Simulation summary

RuCr$_4$W (F$\bar{4}$3m, cubic) / DFT (r2SCAN) / L* value: 85 / a* value: -1 / b* (CIELAB color): 7 / chroma in the CIE L*a*b* colour space: 7